First-principles data

Within PBEsol + Landauer transport, the fcc Cu(111) / one sheet of graphene / hcp Ru(0001) junction (listed bottom to top, matched 16:16:13 in surface cells, largest strain 1.8%, twist angles 0° then 14° between close-packed rows of neighbouring layers, using the sheet's zigzag rows) (remark: the same calculation in r2SCAN missed its lab check on sharp joins of pure metals; an idealized interface) is found to have a specific resistance of 3.36 fΩ m², a mean electron reflection probability for incidence from the lower Cu of 78.4 %, an average reflection probability R for electrons incident from the upper Ru side of 85.4 % and an area-normalized Landauer conductance of 0.2437 ×10¹⁵ S/m².